DFT results

CuInGe2P4 (Pc)
functional: DFT-r2SCAN
net spin moment: 0.0 μB/atom

tetragonal InNa₇S₃ (I4/mmm, #139)
functional: DFT-r2SCAN
net spin moment: 0.0 μB/atom

orthorhombic SrC₅ (Cmmm, #65)
functional: DFT-r2SCAN
net spin moment: 0.0 μB/atom

CsHgAs (Cmcm)
functional: r2SCAN+rVV10
net spin moment: 0.0 μB/atom

orthorhombic TaNaO₃ (Pnma, #62)
functional: DFT-r2SCAN
net spin moment: 0.0 μB/atom

ZnAl2S4 (I-42m)
functional: DFT-r2SCAN
net spin moment: 0.0 μB/atom

cubic YKCs₂F₆ (Fm3̄m, #225)
functional: DFT-HSE06
net spin moment: 0.0 μB/atom

trigonal Mo₂AlCsO₈ (P3̄m1, #164)
functional: DFT-HSE06
net spin moment: 0.0 μB/atom

rhombohedral Pb₂PoSe (R3̄m, #166)
functional: DFT-r2SCAN
net spin moment: 0.0 μB/atom

cubic PdMgSe (F4̄3m, #216)
functional: DFT-r2SCAN
net spin moment: 0.0 μB/atom

monoclinic Zn₄MgSrP₄ (C2/m, #12)
functional: DFT-PBEsol
net spin moment: 0.0 μB/atom

hexagonal AuCuBa (P6₃/mmc, #194)
functional: DFT-r2SCAN
net spin moment: 0.0 μB/atom

tetragonal SnZrTe (P4/nmm, #129)
functional: rev-vdW-DF2
net spin moment: 0.0 μB/atom

RhGa2Al (P42/mnm)
functional: DFT-r2SCAN
net spin moment: 0.0 μB/atom

rhombohedral Th₂CO (R3̄m, #166)
functional: DFT-r2SCAN
net spin moment: 0.0 μB/atom

hexagonal Cd₃SrLi₂ (P6/mmm, #191)
functional: DFT-r2SCAN
net spin moment: 0.0 μB/atom

orthorhombic RbCl₃ (Pnma, #62)
functional: r2SCAN+rVV10
net spin moment: 0.0 μB/atom

orthorhombic RhMg₂BaH₈ (Pmmm, #47)
functional: DFT-PBEsol
net spin moment: 0.0 μB/atom

hexagonal Pd₃BaAs₂ (P6/mmm, #191)
functional: DFT-r2SCAN
net spin moment: 0.0 μB/atom

orthorhombic AlNaSiSe₄ (I222, #23)
functional: r2SCAN+rVV10
net spin moment: 0.0 μB/atom

trigonal Bi₂Ca₄Te₃Br₂ (P3̄m1, #164)
functional: optB86b-vdW
net spin moment: 0.0 μB/atom

SrCdZnP2 (P21/m)
functional: DFT-r2SCAN
net spin moment: 0.0 μB/atom

rhombohedral LaSI (R3̄m, #166)
functional: HSE06+D3
net spin moment: 0.0 μB/atom

hexagonal Cu₂Y₂I (P6̄m2, #187)
functional: DFT-r2SCAN
net spin moment: 0.0 μB/atom

trigonal Bi₂Ca₂Ba (P3̄m1, #164)
functional: r2SCANh
net spin moment: 0.0 μB/atom

orthorhombic Mn₂TcLuB₂ (Cmmm, #65)
functional: DFT-r2SCAN
net spin moment: 1.0 μB/atom

hexagonal ZnPdYb (P6̄2m, #189)
functional: DFT-r2SCAN
net spin moment: 0.0 μB/atom

orthorhombic Sn₂Cs₂O₃ (Pmmn, #59)
functional: DFT (LDA)
net spin moment: 0.0 μB/atom

rock-salt ThN
functional: DFT-PBE
net spin moment: 0.0 μB/atom

rhombohedral TiK₄OS₃ (R3m, #160)
functional: DFT-HSE06
net spin moment: 0.0 μB/atom

rhombohedral NbSr₃LiO₆ (R3̄c, #167)
functional: DFT-HSE06
net spin moment: 0.0 μB/atom

Ba2ZrSe4 (P42/ncm)
functional: r2SCAN+rVV10
net spin moment: 0.0 μB/atom